Simulation summary

Calculations on the Ge_Si defect in sinoite (Si2N2O) (N↑ − N↓ equivalent to 0 μB at q = 0 and 1 μB at q = -1) with DD-r2SCAN (remark: one charge is never the lowest (negative U); from an extrapolated curve; such values missed their lab check) yield an E(q = -1, Req of q = 0) − E(q = -1, Req of q = -1) of 2.28 eV and a SHR in charge state -1, from the geometry of charge state 0 of 54.